crystal; symmetry; case; method; remark; result
Pd8Al; C2/m; on the lattice of Au8Al; DFT (r2SCAN); doubtful; D(E) averaged from about 0.2 eV below to about 0.2 eV above E_F 1.224 states/eV per atom
Ag2PdSn; P21/m; -; DFT-PBEsol; -; D(E) averaged from about 0.2 eV below to about 0.2 eV above E_F 0.352 states/eV per atom
Y2ZnSi; P4/mmm; on the lattice of La2ZnSi; DFT (r2SCAN); doubtful; D(E) averaged from about 0.2 eV below to about 0.2 eV above E_F 0.527 states/eV per atom
TiWMoCo; Imm2; on the lattice of TiNbMoCo; DFT (LDA); -; "D(E) averaged from about 0.2 eV below to about 0.2 eV above E_F 1.310 states/eV per atom; ⟨v_F⟩ 2.651 10⁵ m/s; spin polarization near the Fermi level 1.04 %; largest local magnetic moment (spin contribution) 0.162 μB"
Cd3In; Pm-3m; +2.4% biaxial strain in the (001) plane, other dimensions held; PBEsol+D3(BJ); -; "D(E) averaged from about 0.2 eV below to about 0.2 eV above E_F 0.379 states/eV per atom; ⟨v_F⟩ 13.22 10⁵ m/s"
NpPt; Cmcm; -; DFT-PBEsol; -; "D(E) averaged from about 0.2 eV below to about 0.2 eV above E_F 3.752 states/eV per atom; ⟨v_F⟩ 1.030 10⁵ m/s; spin polarization near the Fermi level 84.16 %; largest local magnetic moment (spin contribution) 3.354 μB"
ReW2S6; Cm; -; rev-vdW-DF2; -; D(E) averaged from about 0.2 eV below to about 0.2 eV above E_F 0.529 states/eV per atom
Cr2GaC MAX phase; P63/mmc; +3% uniaxial strain along [0001], other dimensions held; DFT-PBEsol; -; "D(E) averaged from about 0.2 eV below to about 0.2 eV above E_F 0.860 states/eV per atom; E_strain 10.53 meV per atom; uniaxial tensile stress (negative in compression) 10.11 GPa"
Nb2V2Si3; C2/m; -; DFT (r2SCAN); -; D(E) averaged from about 0.2 eV below to about 0.2 eV above E_F 0.611 states/eV per atom
Ir2PtNi; Cmcm; -; hybrid DFT (HSE06); -; D(E) averaged from about 0.2 eV below to about 0.2 eV above E_F 0.799 states/eV per atom
Eu2Co3RuSi4; C222; +2% uniaxial strain along [010]; DFT (r2SCAN); -; "D(E) averaged from about 0.2 eV below to about 0.2 eV above E_F 0.822 states/eV per atom; spin polarization near the Fermi level 56.64 %; largest local magnetic moment (spin contribution) 6.722 μB"
Nb2WGe2; P4/mbm; -; SOGGA; -; D(E) averaged from about 0.2 eV below to about 0.2 eV above E_F 0.592 states/eV per atom
SrCd4Ge3; P4/mmm; -; DFT (r2SCAN); -; D(E) averaged from about 0.2 eV below to about 0.2 eV above E_F 0.201 states/eV per atom
Sc5Ag4Al; P4/mmm; +0.75% biaxial strain in the (100) plane; hybrid DFT (HSE06); -; "D(E) averaged from about 0.2 eV below to about 0.2 eV above E_F 0.527 states/eV per atom; E_strain 0.552 meV per atom; mean in-plane stress σ_∥ (positive = tensile) 0.729 GPa"
SnTe2; P63mc; -; v2-sregTM; -; D(E) averaged from about 0.2 eV below to about 0.2 eV above E_F 0.346 states/eV per atom
HfPdAg; I4mm; +1% uniaxial strain along [110], other dimensions held; DFT (r2SCAN); -; "D(E) averaged from about 0.2 eV below to about 0.2 eV above E_F 0.342 states/eV per atom; ⟨v_F⟩ 5.684 10⁵ m/s; E_strain 1.436 meV per atom; uniaxial tensile stress (negative in compression) 2.724 GPa"